r²SCAN+rVV10 run on AlGeTe3 (R-3) finished: volume = 29.5 Å³/atom
r²SCAN run on Fe5Co3 (Im-3m) finished: volume = 11.4 Å³/atom